Calculations on RbLi2SbBr6 [R-3] (+1.6% biaxial strain in the (0001) plane, other dimensions held) with DFT (PBEsol) yield an energy relative to the unstrained cell of 1.882 meV/atom and a mean in-plane stress, positive in tension of 0.541 GPa.
With DFT (PBEsol), we obtain for BeZn3Te4 [No. 121] ((001)-plane biaxial strain: -2%) an energy relative to the unstrained cell of 5.193 meV/atom and a mean in-plane stress, positive in tension of -1.620 GPa.
Calculations on 2H beta-gallium monoselenide (-1.5% strain applied along the [1-100] axis) with PET-OMat-S+D3(BJ) (machine-learned potential) yield an energy relative to the unstrained cell of 1.432 meV/atom and a uniaxial stress, positive in tension of -1.319 GPa.
Calculations on ordered Sc0.5Al0.5N [No. 160] ((11-20)-plane biaxial strain: -3%) with DFT (PBEsol) yield an energy relative to the unstrained cell of 21.99 meV/atom and a mean in-plane stress, positive in tension of -9.169 GPa.
Calculations on CaSn2S3 [No. 139] (uniaxial [100] strain of +1.5%, laterally clamped) with hybrid DFT (HSE06) yield an energy relative to the unstrained cell of 1.766 meV/atom and a uniaxial stress, positive in tension of 1.531 GPa.
Calculations on trigonal elemental selenium (+1.12% shear deformation between [0001] and [1-100]) with PET-MAD-S 1.6+D3(BJ) (machine-learned potential) yield an energy relative to the unstrained cell of 0.186 meV/atom and a shear stress of 0.174 GPa.
Calculations on zinc-blende cadmium monosulfide [No. 216] ((110)-plane biaxial strain: +0.5%) with WC yield an energy relative to the unstrained cell of 0.285 meV/atom and a mean in-plane stress, positive in tension of 0.454 GPa.
Calculations on Rb5AuI4 [I4/mmm] (+1.5% biaxial strain in the (001) plane, other dimensions held) with DFT (PBEsol) yield an energy relative to the unstrained cell of 1.867 meV/atom and a mean in-plane stress, positive in tension of 0.403 GPa.
With DFT (r2SCAN), we obtain for Mg2Cd3S3Se2 [R3m] (-3% biaxial strain in the (0001) plane) an energy relative to the unstrained cell of 14.01 meV/atom and a mean in-plane stress, positive in tension of -2.977 GPa.
Calculations on ringwoodite (dimagnesium silicate) ((001)-plane biaxial strain: -1.2%) with MACE-MPA-0+D3(BJ) (machine-learned potential) yield an energy relative to the unstrained cell of 3.066 meV/atom and a mean in-plane stress, positive in tension of -4.422 GPa.
With DFT (r2SCAN), we obtain for Rb2Zn2OSe2 [C2/m] (+2% uniaxial strain along [100]) an energy relative to the unstrained cell of 2.588 meV/atom and a uniaxial stress, positive in tension of 1.710 GPa.
Calculations on silver tetrachloroaurate [No. 15] (+2% biaxial strain parallel to (001), zero out-of-plane strain) with r2SCAN+D3(BJ) yield an energy relative to the unstrained cell of 2.016 meV/atom and a mean in-plane stress, positive in tension of 0.616 GPa.
Calculations on lithium hexafluorotitanate [No. 162] (+1.12% shear deformation between [0001] and [1-100]) with DFT (PBEsol) yield an energy relative to the unstrained cell of 0.170 meV/atom and a shear stress of 0.479 GPa.
Calculations on CuPt-type In0.5Al0.5P (-1% strain applied along the [0001] axis) with DFT (r2SCAN) yield an energy relative to the unstrained cell of 0.997 meV/atom and a uniaxial stress, positive in tension of -1.373 GPa.
Calculations on silver thioaluminate [No. 156] ((11-20)-plane biaxial strain: +1.5%) with DFT (LDA) yield an energy relative to the unstrained cell of 4.762 meV/atom and a mean in-plane stress, positive in tension of 2.865 GPa.
With DFT (r2SCAN), we obtain for Mg2Zn3STe4 [No. 160] ((11-20)-plane biaxial strain: +1.5%) an energy relative to the unstrained cell of 3.593 meV/atom and a mean in-plane stress, positive in tension of 1.340 GPa.
With rVV10, we obtain for Sn3SeS5 [P3m1] (+0.75% biaxial strain in the (0001) plane) an energy relative to the unstrained cell of 1.034 meV/atom and a mean in-plane stress, positive in tension of 0.904 GPa.
With DFT (r2SCAN), we obtain for AlBN2 [No. 115] (+2.25% shear deformation between [100] and [001]) an energy relative to the unstrained cell of 2.890 meV/atom and a shear stress of 5.095 GPa.
Calculations on AlSiCN [P3m1] (+1.5% biaxial strain in the (11-20) plane) with vdW-DF3-opt1 yield an energy relative to the unstrained cell of 6.690 meV/atom and a mean in-plane stress, positive in tension of 6.876 GPa.
With rVV10, we obtain for hexagonal lanthanum sesquioxide ((10-10)-plane biaxial strain: +2.4%) an energy relative to the unstrained cell of 6.513 meV/atom and a mean in-plane stress, positive in tension of 2.540 GPa.
With MACE-MPA-0 (machine-learned potential), we obtain for Cu2NiSiO4 [No. 10] (-1.6% strain applied along the [001] axis) an energy relative to the unstrained cell of 2.384 meV/atom and a uniaxial stress, positive in tension of -4.539 GPa.
Calculations on B1 zinc monoxide (-0.5% strain applied along the [111] axis) with PBEsol+D4 yield an energy relative to the unstrained cell of 0.168 meV/atom and a uniaxial stress, positive in tension of -1.117 GPa.
With DFT (r2SCAN), we obtain for ZnTlAlSe3Te [No. 1] ((001)-plane biaxial strain: -0.5%) an energy relative to the unstrained cell of 0.267 meV/atom and a mean in-plane stress, positive in tension of -0.308 GPa.
Calculations on InGaAlAs3 [No. 156] (-3% strain applied along the [0001] axis) with PET-MAD-S 1.6+D3(BJ) (machine-learned potential) yield an energy relative to the unstrained cell of 8.367 meV/atom and a uniaxial stress, positive in tension of -3.620 GPa.